La2CoAl2O7 (P-421m) / r2SCAN+U / net magnetic moment μ: 0.0 μ_B/atom
rhombohedral Sn2SrP2 (R-3m) / DFT-r2SCAN / density ρ: 4.91 g/cc / E_compound − E_competing phases: -21 meV per atom / atomization energy per atom: 3.62 eV atom⁻¹ / electronic density of states at the Fermi level N(E_F): 0.019 per eV per atom
rhombohedral Ni2O3 (R-3) / r2SCAN+U / density ρ: 6.04 g/cc; vs lab value: Ni2O3 (phase not stated): density = 4.83 g/cm³
monoclinic Be2Lu2O5 (C2/c) / DFT-HSE06 / theoretical bandgap energy: 6.0 eV
triclinic Be3H4ClF (P1) / DFT-r2SCAN / heat of formation: -0.9 eV atom⁻¹
NaFe2Zn2As3 (P2/c) / DFT-r2SCAN / maximum magnetic moment on an individual atom: 3.03 μ_B / magnetisation μ_0M: 0.00 T / unsigned degree of spin polarisation at E_F: 0.0 % / energy change from FM to the most stable non-FM ordering: -144 meV per magnetic atom
triclinic SbOCl3 (P-1) / r2SCAN+D4 / density ρ: 3.37 g/cc / E_compound − E_competing phases: 31 meV per atom
orthorhombic InTlTeSe (Fmmm) / DFT-HSE06 / theoretical bandgap energy: 0.9 eV
monoclinic WXeBr6 (C2/c), no spin / r2SCAN+rVV10 / heat of formation: -0.5 eV atom⁻¹
orthorhombic VMgLiF7 (C2221), element: Li / PBEsol+U+V (each end's U and V by linear response) / PBEsol+U+V average voltage for complete lithium deintercalation: 5.25 V
orthorhombic KBF4 / an optimally tuned hybrid / theoretical bandgap energy: 14.8 eV
tetragonal Cu2PbSiS4 (I-42m) / DFT-HSE06 / theoretical direct band gap: 2.37 eV
tetragonal NiGeI (P4/nmm) / r2SCAN+rVV10 / density ρ: 6.64 g/cc / E_compound − E_competing phases: 513 meV per atom / atomization energy per atom: 3.27 eV atom⁻¹ / electronic density of states at the Fermi level N(E_F): 0.52 per eV per atom
rhombohedral GdOF, gap: HSE06, wavelength: 589, thickness: 500 / r2SCAN with independent particles and HSE06's gap, where absorption reaches 1 per μm / absorption onset (α = 1 μm⁻¹): 6.39 eV
orthorhombic RhGaI6 (Fdd2) / DFT-r2SCAN / heat of formation: -0.4 eV atom⁻¹
orthorhombic MnI2·2H2O (Pmmm) / r2SCAN+rVV10 / heat of formation: -0.8 eV atom⁻¹; vs lab value: MnI2(H2O)2 (phase not stated): formation enthalpy = -194.5 kcal/mol (298 K)
IrPt3Zn4 (I4/mmm) / DFT-r2SCAN / theoretical bandgap energy: 0.0 eV
orthorhombic CaBaSi (Pnma) / LAK / net magnetic moment μ: 0.0 μ_B/atom
BaSr2ScSe4Cl (I4/mcm) / DFT-PBE / atomic volume: 29 Å3/atom
Ta5Co3Sn4 (P-43m) / DFT-r2SCAN / bulk modulus B_0: 150 GPa
rhombohedral Os4CeLa (R-3m) / DFT-r2SCAN / shear elastic modulus: 15 GPa / Young's modulus (Y): 44 GPa
Pt3VO8 (P-3m1) / DFT-r2SCAN (remark: the magnetic order is undecided) / maximum magnetic moment on an individual atom: 0.85 μ_B / magnetisation μ_0M: 0.08 T / unsigned degree of spin polarisation at E_F: 100 % / energy change from FM to the most stable non-FM ordering: 0.0 meV per magnetic atom
orthorhombic Mn4O3F4 (Fdd2) / r2SCAN+U / atomic volume: 12 Å3/atom
tetragonal LiSiBO4 (I-4) / PET-MAD, quasi-harmonic to first order, on a structure that the potential relaxed and DFT didn't / thermal expansion coefficient along the c axis at room temperature from a machine-learned potential: -2.4 ppm/°C